Simulation summary

At the BEEF-vdW level, neutral antisite Zr on the Pt sublattice (next to 4 Pt, 7 Zn and 1 Zr) in monoclinic Zn5Pt6Zr in C2/m (36-atom supercell, elemental reference states) (remark: doubtful: it includes the strain energy of another functional's geometry) shows a defect formation enthalpy ΔHf of 1.3 eV. At the PBEsol level, the neutral Te vacancy in rhombohedral PdTe in R3m (supercell size: 30 atoms, chemical potential limit: Te-rich) shows a defect formation enthalpy ΔHf of 2.0 eV. According to LDA, a neutral interstitial H atom in rhombohedral Y4LaSe5 in R-3m (30-atom supercell, elemental reference states) (remark: doubtful: it includes the strain energy of another functional's geometry) has a defect formation enthalpy ΔHf of -0.3 eV. At the BEEF-vdW level, the neutral Te vacancy (site 4 of 4) in trigonal MoW2Se2Te4 in P3m1 (36-atom supercell, elemental reference states) (remark: doubtful: it includes the strain energy of another functional's geometry) shows a defect formation enthalpy ΔHf of 2.0 eV. According to LAK, the neutral Ge vacancy in tetragonal Ru3NbGe2 in P4/mmm (24-atom supercell, elemental reference states) (remark: doubtful: it includes the strain energy of another functional's geometry) has a defect formation enthalpy ΔHf of 0.8 eV. At the PBEsol level, neutral antisite Ga on the Mn sublattice in cubic GaMn4Ta in F-43m (24-atom supercell, elemental reference states) shows a defect formation enthalpy ΔHf of 0.2 eV. At the WC level, the neutral Pb vacancy in hexagonal Pb3Zr5O in P63/mcm (36-atom supercell, elemental reference states) (remark: doubtful: it includes the strain energy of another functional's geometry) shows a defect formation enthalpy ΔHf of 2.8 eV. According to r²SCAN, neutral antisite Ga on the Sb sublattice (site 6 of 6) in monoclinic Al3Ga5As2Sb6 in Pm (32-atom supercell, elemental reference states) (remark: doubtful) has a defect formation enthalpy ΔHf of 1.3 eV. According to r²SCAN, a neutral interstitial O atom in tetragonal AlPt2 in I4/mmm (supercell size: 27 atoms, chemical potential limit: Al-rich) (remark: doubtful) has a defect formation enthalpy ΔHf of 0.3 eV. At the PBEsol level, the neutral Si vacancy in tetragonal TaZr5Si4 in P4/m (30-atom supercell, elemental reference states) shows a defect formation enthalpy ΔHf of 3.8 eV. According to HSE06, a neutral O interstitial in BeO in P63/m (36-atom cell, Be-rich) (remark: doubtful: it includes the strain energy of another functional's geometry) has a defect formation enthalpy ΔHf of 8.2 eV. At the MACE-MPA-0 (machine-learned potential) level, a neutral Mg-on-Sb antisite in BaMg2Sb2 in C2/c (40-atom cell, from the pure elements) shows a defect formation enthalpy ΔHf of 2.4 eV. According to r²SCAN, the neutral Si vacancy (site 2 of 3) in tetragonal Pt3CoZr2Si4 in P-4m2 (40-atom supercell, elemental reference states) (remark: doubtful: it includes the strain energy of another functional's geometry) has a defect formation enthalpy ΔHf of 1.7 eV. According to HSE06, the neutral Ni vacancy in trigonal Ni2ScP2 in P-3m1 (30-atom supercell, elemental reference states) (remark: doubtful: it includes the strain energy of another functional's geometry) has a defect formation enthalpy ΔHf of 1.8 eV. According to r²SCAN, a neutral interstitial H atom in tetragonal CoMnV6 in P4/mmm (32-atom supercell, elemental reference states) has a defect formation enthalpy ΔHf of 0.1 eV. According to r²SCAN+SOC, a neutral Sc-on-Cu antisite (site 1 of 2) in Y5ScCu4 in P4/mmm (40-atom cell, from the pure elements) (remark: doubtful: it includes the strain energy of another functional's geometry) has a defect formation enthalpy ΔHf of 1.6 eV.